NbTi2N3(10-10) surface (P-3m1, No. 164) (10.4 Å thick) was studied in DFT-LDA (remark: doubtful: it includes the strain energy of another functional's geometry), where its surface energy per unit area equals 3.2 J/m2. An atomically thin sheet of Pt3SSe5 (P31m, No. 157) (number of layers: 2) was studied in PBE+D3(BJ) (remark: doubtful), where its IP equals 5.0 eV.